Ti2CrPt (space group Fm-3m), cell parameters taken from Ti2MoPt; LDA (VWN) (remark: doubtful); average DOS within approximately ±0.2 eV of the Fermi level: 0.379 states/eV per atom
SrCoPO2 (space group P4/mmm); PBEsol; average DOS within approximately ±0.2 eV of the Fermi level: 0.793 states/eV per atom; spin polarization near the Fermi level: -37.36 %; largest local magnetic moment (spin contribution): 1.045 μB
VSSe (space group P-6m2); PBE+D3(BJ); average DOS within approximately ±0.2 eV of the Fermi level: 0.516 states/eV per atom; spin polarization near the Fermi level: -25.71 %; largest local magnetic moment (spin contribution): 0.759 μB
KPtS6I (space group P312); PBEsol; average DOS within approximately ±0.2 eV of the Fermi level: 1.057 states/eV per atom
NbWSSe3 (space group P3m1); LDA; average DOS within approximately ±0.2 eV of the Fermi level: 0.463 states/eV per atom
Ti5C2N3 (space group R-3m), ε_biax = -2% in the (0001) plane; PBEsol; average DOS within approximately ±0.2 eV of the Fermi level: 0.315 states/eV per atom; elastic strain energy: 15.20 meV/atom; mean in-plane stress σ∥ (positive = tensile): -13.04 GPa
Na2AgSn (space group P6_3/mmc), cell parameters taken from Na2MgSn; RPBE+D3; average DOS within approximately ±0.2 eV of the Fermi level: 0.665 states/eV per atom
MgCu3O4 (space group P3m1); PW91; average DOS within approximately ±0.2 eV of the Fermi level: 0.938 states/eV per atom; largest local magnetic moment (spin contribution): 0.000 μB